Simulation summary

AlTlLi<sub>2</sub>Te<sub>4</sub> (I-4, no. 82) | r2SCAN+rVV10 | V<sub>zz</sub>(Tl): -0.76 ×10²¹ V/m² | asymmetry parameter η of the Tl EFG tensor: 0.00 | V<sub>zz</sub>(Al): 0.31 ×10²¹ V/m² | asymmetry parameter η of the Al EFG tensor: 0.00 | Al quadrupolar coupling constant C<sub>Q</sub> (absolute value): 1.09 MHz | highest NQR transition frequency for Al: 0.326 MHz
RhMgSr<sub>2</sub>O<sub>5</sub> (Cmc2<sub>1</sub>, no. 36) | DFT (r2SCAN) | V<sub>zz</sub>(Mg): 2.31 ×10²¹ V/m² | asymmetry parameter η of the Mg EFG tensor: 0.37 | Mg quadrupolar coupling constant C<sub>Q</sub> (absolute value): 11.1 MHz | highest NQR transition frequency for Mg: 3.25 MHz | V<sub>zz</sub>(Rh): -8.22 ×10²¹ V/m² | asymmetry parameter η of the Rh EFG tensor: 0.78
C<sub>8</sub>H<sub>4</sub>ClF<sub>3</sub>N<sub>4</sub> (P2<sub>1</sub>2<sub>1</sub>2<sub>1</sub>, no. 19) | r2SCAN+rVV10 | V<sub>zz</sub>(Cl): 34.7 ×10²¹ V/m² | asymmetry parameter η of the Cl EFG tensor: 0.23 | Cl quadrupolar coupling constant C<sub>Q</sub> (absolute value): 68.5 MHz | highest NQR transition frequency for Cl: 34.5 MHz
C12H28Cl2CuN4O10 (P-1) | r2SCAN+rVV10 | V<sub>zz</sub>(Cu): -0.56 ×10²¹ V/m² | asymmetry parameter η of the Cu EFG tensor: 0.91 | Cu quadrupolar coupling constant C<sub>Q</sub> (absolute value): 3.00 MHz | highest NQR transition frequency for Cu: 1.70 MHz | V<sub>zz</sub>(Cl): 0.52 ×10²¹ V/m² | asymmetry parameter η of the Cl EFG tensor: 0.41
SrZnAsO (P-3m1) | DFT (r2SCAN) | V<sub>zz</sub>(O): 4.16 ×10²¹ V/m² | asymmetry parameter η of the O EFG tensor: 0.00 | O quadrupolar coupling constant C<sub>Q</sub> (absolute value): 2.57 MHz | highest NQR transition frequency for O: 0.772 MHz
Ga<sub>2</sub>ZnAgY (I-4m2, no. 119) | DFT (r2SCAN) | V<sub>zz</sub>(Y): 3.88 ×10²¹ V/m² | asymmetry parameter η of the Y EFG tensor: 0.00 | V<sub>zz</sub>(Ag): -2.75 ×10²¹ V/m² | asymmetry parameter η of the Ag EFG tensor: 0.00 | V<sub>zz</sub>(Zn): -1.33 ×10²¹ V/m² | asymmetry parameter η of the Zn EFG tensor: 0.00
Cs2IF (P4/nmm) | r2SCAN+rVV10 | V<sub>zz</sub>(I): -1.61 ×10²¹ V/m² | asymmetry parameter η of the I EFG tensor: 0.00 | I quadrupolar coupling constant C<sub>Q</sub> (absolute value): 26.8 MHz | highest NQR transition frequency for I: 8.04 MHz | V<sub>zz</sub>(F): -0.33 ×10²¹ V/m² | asymmetry parameter η of the F EFG tensor: 0.00
IrPtIn2 (P4/mmm) | DFT (r2SCAN) | V<sub>zz</sub>(In): -3.44 ×10²¹ V/m² | asymmetry parameter η of the In EFG tensor: 0.00 | In quadrupolar coupling constant C<sub>Q</sub> (absolute value): 64.2 MHz | highest NQR transition frequency for In: 10.7 MHz
GaTi<sub>5</sub>Ge<sub>3</sub> (P6<sub>3</sub>/mcm, no. 193) | DFT (r2SCAN) | V<sub>zz</sub>(Ge): -5.67 ×10²¹ V/m² | asymmetry parameter η of the Ge EFG tensor: 0.88 | Ge quadrupolar coupling constant C<sub>Q</sub> (absolute value): 26.9 MHz | highest NQR transition frequency for Ge: 4.18 MHz | V<sub>zz</sub>(Ga): 2.37 ×10²¹ V/m² | asymmetry parameter η of the Ga EFG tensor: 0.00
Cu<sub>4</sub>Mn<sub>3</sub>Ge<sub>2</sub> (P-62m, no. 189) | DFT (r2SCAN) | V<sub>zz</sub>(Mn): 1.84 ×10²¹ V/m² | asymmetry parameter η of the Mn EFG tensor: 0.75 | Mn quadrupolar coupling constant C<sub>Q</sub> (absolute value): 14.7 MHz | highest NQR transition frequency for Mn: 4.05 MHz | V<sub>zz</sub>(Ge): 8.73 ×10²¹ V/m² | asymmetry parameter η of the Ge EFG tensor: 0.00
CeLiFr<sub>2</sub>I<sub>6</sub> (Fm-3m, no. 225) | r2SCAN+U | V<sub>zz</sub>(Fr): 0.00 ×10²¹ V/m² | V<sub>zz</sub>(Li): 0.00 ×10²¹ V/m² | V<sub>zz</sub>(Ce): 0.00 ×10²¹ V/m² | V<sub>zz</sub>(I): 12.9 ×10²¹ V/m² | asymmetry parameter η of the I EFG tensor: 0.00 | I quadrupolar coupling constant C<sub>Q</sub> (absolute value): 214 MHz
Y2Cu2SnGe (P3m1) | DFT (r2SCAN) | V<sub>zz</sub>(Sn): 8.38 ×10²¹ V/m² | asymmetry parameter η of the Sn EFG tensor: 0.00 | V<sub>zz</sub>(Ge): 3.81 ×10²¹ V/m² | asymmetry parameter η of the Ge EFG tensor: 0.00 | Ge quadrupolar coupling constant C<sub>Q</sub> (absolute value): 18.1 MHz | highest NQR transition frequency for Ge: 3.01 MHz